Calculated properties

Task: estimate the HSE06-D3(BJ)//r2SCAN+rVV10 result for the reaction SiMe3(NEt2) → SiMe3* + NEt2* (with one of the surface's OH pulled off it and onto the Si, so that the unit has no bond to the surface; SiMe3(NEt2) = (diethylamino)trimethylsilane) on amorphous HfO2 with 6.7×10¹⁴ OH/cm² (supercell area of 1.19 nm²) (remark: r2SCAN+rVV10 missed its lab check on barriers; one patch of a glass that a learned potential made).
Answer: activation energy from the adsorbed state 1.61 eV and TS energy relative to separated reactants 0.37 eV

Q: What does r2SCAN+rVV10 give for the reaction [C2H5S]* + Mo(CO)6 → [C2H5S]Mo(CO)5* + CO at a full inhibitor layer of ethanethiol (bound by EtSH → C2H5S* + ½ H2; 5.0 per nm²) on bare TiN(100) (1.78 nm² cell) (remark: not checked against measurements; an unconfirmed saddle; its electronic state is in doubt; other bonds change too)?
A: The activation energy from the adsorbed state is 1.51 eV.

Task: estimate the r2SCAN+rVV10 result for the reaction C6H18NSi2* → CH2* + C5H16NSi2* at a full inhibitor layer of hexamethyldisilazane (bound by SiMe3(NHSiMe3) → Si2C6H18N* + ½ H2; 1.9 per nm²) on bare Ru(0001) (1.57 nm² cell) (remark: this method missed its lab check on layers' densities and losses).
Answer: kinetic barrier 0.15 eV

Q: What does r2SCAN+rVV10 give for the reaction Si-H* + MoCl5 → Si-MoCl4* + HCl on Si(100)-(2×1) surface with one OH and one H per dimer and all OH groups aligned on one side of the row (supercell area of 1.18 nm²) (remark: this method missed its lab check on barriers; a lower path may exist; a lower, reacted state exists; includes a surface proton's move)?
A: The activation energy from the adsorbed state is 1.41 eV.

Q: What does HSE06-D3(BJ)//r2SCAN+rVV10 give for the reaction Ru(C6H6)(chd) → Ru(C6H6)* + chd (Ru(C6H6)(chd) = (benzene)(1,3-cyclohexadiene)ruthenium) on β-Si3N4(0001) surface terminated with 6.0 OH nm⁻² and 6.0 NH nm⁻² (supercell area of 1.50 nm²) (remark: r2SCAN+rVV10 missed its lab check on barriers; a higher saddle may lie on the way; a lower path may exist; a structure isn't fully relaxed; the saddle covers only part of the step; the saddle may be that of another motion; the slab has a lower form)?
A: The activation energy from the adsorbed state is 3.62 eV and the TS energy relative to separated reactants is 2.83 eV.

Q: What does ωB97M-V//r2SCAN+rVV10 give for the reaction Cl* + Hf(MeCp)2Me(OMe) → Me* + Hf(MeCp)2Cl(OMe) (Hf(MeCp)2Me(OMe) = methoxo(methyl)bis(methylcyclopentadienyl)hafnium) on α-cristobalite SiO2(101) at a coverage of 4.9 Cl nm⁻² (supercell area of 1.63 nm²) (remark: r2SCAN+rVV10 missed its lab check on barriers; a higher saddle may lie on the way)?
A: The activation energy from the adsorbed state is 1.13 eV and the TS energy relative to separated reactants is 0.38 eV.